We ran GGA-PBEsol on orthorhombic CrGaRu2Zn [Pmmn] and found that its calculated band gap is 0.00 eV.
When monoclinic AsS3Sc3 [Cm] is calculated with sX-LDA, the calculated band gap is 2.07 eV.
We ran LDA on tetragonal GaLa3 [P4/mmm] and found that its calculated band gap is 0.00 eV. Experiment gives GaLa3 (phase not stated) a band gap of 0 eV (a metal, no gap).
We ran r²SCAN on K6OSe2 [P-3m1] and found that its calculated band gap is 2.11 eV.
We ran vdW-DF3-opt2 on orthorhombic Au2B2Sr [Fddd] and found that its calculated band gap is 0.00 eV.
When orthorhombic CrFeIr2 [Pmmm] (+3% biaxial strain in the (001) plane, other dimensions held) is calculated with HISS, the calculated band gap is 0.00 eV.
We ran HSE on D022-Al3Mg and found that its calculated band gap is 0.00 eV.
We ran B1WC on tetragonal AgAlSiTe4 [I-4] (+1.6% uniaxial strain along [001]) and found that its calculated band gap is 1.85 eV.
We ran GGA-PBEsol on triclinic CuLu3O6 [P-1] (+3% uniaxial strain along [010], other dimensions held) and found that its calculated band gap is 0.44 eV.
When NaNCO [Cmcm] (at 8 GPa) is calculated with rev-vdW-DF2, the calculated band gap is 4.45 eV.
When tetragonal AsBaFMg [P4/nmm] is calculated with GGA-PBEsol, the calculated band gap is 1.48 eV.
We ran LDA on monoclinic Ga2In2S3Te [Pm] (remark: doubtful: it relaxed to a cell whose proportions differ from the given one's by over 8%) and found that its calculated band gap is 0.44 eV.
We ran HSE on tetragonal AgAl2LiSe4 [I-42m] and found that its calculated band gap is 2.57 eV.
We ran optB86b-vdW on C5H4Cl2OS2 [C2/c] and found that its calculated band gap is 2.93 eV.
We ran HSE06+D3(BJ) on NbMo3Se7Te [P3m1] (-1% biaxial strain in the (0001) plane) and found that its calculated band gap is 0.00 eV.
We ran HISS on hexagonal Ni6ZnZr [P-6m2] and found that its calculated band gap is 0.00 eV.